First-principles data

Within DD-r2SCAN, the complex formed by the O self-interstitial and a Ga-on-Al substitution in sapphire (Al2O3) (ground-state configuration in each charge state) (remark: not checked against measurements) is found to have a relaxation volume of the defect with charge 0 of 10.3 Å3, a formation energy sensitivity to equibiaxial tensile strain in the (001) plane for the defect with charge 0, ∂E_form/∂ε of -330 meV/%, a lowest slope of formation energy vs. tensile strain among defect orientations, uniaxial stress along [100], charge 0 of -152 meV/% and a dE_f/dε for uniaxial stress ∥ [100] (ε > 0 in tension, q = 0, max. over orientations) of -73 meV/%.
The complex formed by a P-on-Si substitution and a Cl-on-C substitution in 4H-SiC (ground-state configuration in each charge state) was studied in hybrid DFT (HSE06) (remark: not checked against measurements), where its relaxation volume for q = +2, E_F at the VBM equals 10.4 Å3, its relaxation volume in charge state +2 with the Fermi level at the conduction band minimum equals 11.1 Å3, its biaxial strain coefficient of the formation energy ((001) plane, tensile strain positive) in charge state +2, Fermi energy at the valence-band maximum equals -361 meV/%, its strain derivative of the defect formation energy for uniaxial stress along [100] (tensile strain positive), charge state +2, E_F at the VBM, minimum over defect orientations equals -164 meV/% and its strain coefficient of the formation energy (tension positive) for uniaxial loading along [100] with free lateral relaxation, most positive over orientations, charge +2, Fermi level at E_V equals -101 meV/%.
The complex formed by an O monovacancy and a Ba-on-Hf substitution in monoclinic HfO2 (P21/c, #14) (ground-state configuration in each charge state) was studied in DFT (r2SCAN) (remark: not checked against measurements), where its relaxation volume for q = -2, E_F at the VBM equals 13.7 Å3, its relaxation volume in charge state -2 with the Fermi level at the conduction band minimum equals 12.0 Å3, its biaxial strain coefficient of the formation energy ((001) plane, tensile strain positive) in charge state -2, Fermi energy at the valence-band maximum equals -332 meV/% and its formation energy change per unit tensile strain under [100] uniaxial stress, q = -2, E_F at the valence band maximum equals -131 meV/%.
Within hybrid DFT (HSE06), the He interstitial in InP (lowest-energy structure on the migration pathway) (remark: a rival form or path lies close; the same calculation in r2SCAN missed its lab check) is found to have a relaxation volume of the defect with charge 0 of 3.9 Å3.